Computed values

FeCoB in Fmmm / GGA-PBEsol / lattice constant a 4.137 Å / lattice constant b 6.952 Å / lattice constant c 7.131 Å / density 8.134 g/cm³ / mean distance to the nearest neighbour 2.108 Å / shortest distance between two atoms 2.068 Å
Ti2CSn MAX phase in P63/mmc, (11-20) surface, 4.8 Å film / GGA-PBE / density of states within about 0.2 eV of the Fermi level 0.496 states/eV per atom
CoPt₂NiAl₄ in Amm2, (001) biaxial strain ε∥ = +1.5%, ordered-cell indexing / GGA-PBEsol / lattice constant a 4.331 Å / lattice constant b 5.698 Å / lattice constant c 8.552 Å
4H-SiC, Si-site In (site 2 of 2), 1 of 16 replaced / GGA-PBE / lattice constant a 3.119 Å / lattice constant c 10.28 Å / mean distance from the doped site to its 4 nearest neighbours 2.132 Å / change in volume per atom 3.181 %
ThRh₂ in P6₃/mmc, (101̄0) slab, 8.1 Å slab / r²SCAN / surface energy 1.6 J/m2
YAlO3 in R-3c, (11-20) surface, 10.6 Å film / GGA-PBE / electron affinity 2.4 eV
omega-Ti, substitutional Ta atom (11-fold site), 1 of 36 replaced / r²SCAN / substitution energy 0.3 eV
YAlSi in Cmcm, (110) slab, 7.4 Å slab / GGA-PBEsol / work function 3.9 eV